Formula, Case, Theory, Remark, ¹⁷O quadrupolar coupling constant C_Q [MHz], Quadrupolar asymmetry
low-density a-InGaZnO₄ (ρ = 4.75 g/cm³), "O atom (bonded to 2 Ga and 1 Zn; 2.89 Å from the defect) at an O vacancy holding one H (charge +1; as H on metal; the missing O was bonded to 1 In, 2 Ga and 1 Zn; nearest metals Ga at 1.9 Å, Ga at 2.2 Å, In at 2.3 Å, Zn at 2.5 Å and Ga at 3.0 Å)", DFT-r2SCAN, such values missed their lab check; a learned potential made the glass, 5.01, 0.60